Sn7C in P-43m, No. 215 by PBEsol => density of states within about 0.2 eV of the Fermi energy 0.369 states/eV per atom
CaMg2Au2 in I4/mmm, No. 139 by r2SCAN => density of states within about 0.2 eV of the Fermi energy 0.420 states/eV per atom
titanium nitride, +3.6% [001]/[110] shear strain by AM05 => density of states within about 0.2 eV of the Fermi energy 0.403 states/eV per atom, average v_F 7.214 10⁵ m/s, unscreened plasma energy averaged over polarisation directions 7.869 eV, direction-averaged resistivity scaling figure of merit (ρ_0λ) 5.941 10⁻¹⁶ Ω m², total energy per atom referenced to zero strain 6.495 meV/atom, shear component of the stress tensor 6.062 GPa; vs experiment: unstrained TiN (Fm-3m): plasma energy 7 eV
TaCo2In in Fm-3m, No. 225 by r2SCAN => density of states within about 0.2 eV of the Fermi energy 0.211 states/eV per atom, average v_F 4.906 10⁵ m/s, DOS spin polarization near E_F 90.09 %, max. atomic spin moment m_s 1.190 Bohr magnetons
Ti3Fe2Zn in P4/mmm, No. 123, under 7.5 GPa by r2SCAN+rVV10 => density of states within about 0.2 eV of the Fermi energy 0.321 states/eV per atom
Ba2Cd2P2O in I4/mmm, No. 139, using the Ba2Sr2P2O cell parameters by SCAN => density of states within about 0.2 eV of the Fermi energy 0.237 states/eV per atom
TaNbSi in Fmmm, No. 69 by r2SCAN+SOC => density of states within about 0.2 eV of the Fermi energy 0.515 states/eV per atom
TaNb2Mo in Immm, No. 71, using the HfNb2Mo cell parameters by vdW-DF3-opt1 => density of states within about 0.2 eV of the Fermi energy 0.999 states/eV per atom, average v_F 4.649 10⁵ m/s
zirconium ditelluride in R-3m, No. 166, under 4.5 GPa by SCAN+rVV10 => density of states within about 0.2 eV of the Fermi energy 0.294 states/eV per atom, average v_F 6.066 10⁵ m/s
TiIr2 in Cmmm, No. 65 by HSE06 => density of states within about 0.2 eV of the Fermi energy 0.431 states/eV per atom
Ba2Rh2Zn in R-3m, -0.8% biaxial strain in the (0001) plane by r2SCAN+SOC => density of states within about 0.2 eV of the Fermi energy 0.622 states/eV per atom
Sr2N2Cl in C2/c, No. 15, -3% equibiaxial strain in (001), other strain components zero by HSE06 => density of states within about 0.2 eV of the Fermi energy 0.117 states/eV per atom, total energy per atom referenced to zero strain 12.79 meV/atom, ⟨σ_∥⟩ (tension positive) -3.847 GPa
CoB2 in P63/mmc, on the lattice of RuB2 by HSE06 => density of states within about 0.2 eV of the Fermi energy 0.370 states/eV per atom
D022 vanadium trialuminide in I4/mmm, No. 139, (110) biaxial strain, ε = +1% by r2SCAN-L => density of states within about 0.2 eV of the Fermi energy 0.235 states/eV per atom, average v_F 1.983 10⁵ m/s, total energy per atom referenced to zero strain 2.654 meV/atom, ⟨σ_∥⟩ (tension positive) 3.279 GPa
Mo4CoP in I422, No. 97, using the Ta4CoP cell parameters by PBEsol => density of states within about 0.2 eV of the Fermi energy 1.113 states/eV per atom, unscreened plasma energy averaged over polarisation directions 2.463 eV, unscreened plasma energy in the basal plane 2.433 eV, free-carrier plasma energy in the c direction 2.523 eV, direction-averaged resistivity scaling figure of merit (ρ_0λ) 17.35 10⁻¹⁶ Ω m², product of resistivity and electron mean free path in the ab plane 17.81 10⁻¹⁶ Ω m²
Ag2PSe4 in I-42m, No. 121 by LDA => density of states within about 0.2 eV of the Fermi energy 0.568 states/eV per atom